First-principles data

r2SCAN+rVV10 on rev-vdW-DF2 geometries predicts that an ordered monolayer of the thiol C12H26S (R-SH → RS* + H*, R = dodecyl, H* on a surface anion) on bare Cu2O(111) surface (3.23 molecules per square nanometre, with 1 in the computational cell) (remark: this kind of calculation missed its lab check; such changes were mostly too negative; a non-stoichiometric surface may be more stable; includes a rearrangement of the surface) has a coating-induced work function change Δφ from the vacuum level shift under flat-band conditions of -1.34 eV.